## CdRu3W3 in Cm, no. 8
DFT (r2SCAN) results
remark: the magnetic order is undecided
maximum local moment m_max: 0.33 μB
magnetization: 0.01 T
modulus of the electron spin polarization P(EF): 1 %
E(lowest non-FM order) − E(FM): 0.0 meV per magnetic atom

## Co2Rh4Be3Al2 in I4/mmm
DFT (r2SCAN) results
remark: the magnetic order is undecided
maximum local moment m_max: 1.95 μB
magnetization: 0.00 T
modulus of the electron spin polarization P(EF): 0.00 %
E(lowest non-FM order) − E(FM): -2.8 meV per magnetic atom

## CuNiV2 in Pm, no. 6
DFT (r2SCAN) results
maximum local moment m_max: 0.89 μB
magnetization: 0.02 T
modulus of the electron spin polarization P(EF): 4 %

## Cu3KNi5 in P3, no. 143
DFT (r2SCAN) results
remark: the magnetic order is undecided
maximum local moment m_max: 0.82 μB
magnetization: 0.26 T
modulus of the electron spin polarization P(EF): 62 %
E(lowest non-FM order) − E(FM): 0.0 meV per magnetic atom

## GeMnRh in P6_3/mmc, no. 194
DFT (r2SCAN) results
maximum local moment m_max: 3.91 μB
magnetization: 1.08 T
modulus of the electron spin polarization P(EF): 9 %
E(lowest non-FM order) − E(FM): 42 meV per magnetic atom

## Fe4KMnO8 in P2_1/c, no. 14
r2SCAN+U results
maximum local moment m_max: 3.62 μB
magnetization: 0.00 T

## CaCoTe4Zn2 in Pmn2_1, no. 31
DFT (r2SCAN) results
maximum local moment m_max: 2.29 μB
magnetization: 0.00 T
E(lowest non-FM order) − E(FM): -151 meV per magnetic atom

## VPt2Al3 in P-3m1
DFT (r2SCAN) results
remark: the magnetic order is undecided
maximum local moment m_max: 2.15 μB
magnetization: 0.02 T
modulus of the electron spin polarization P(EF): 30 %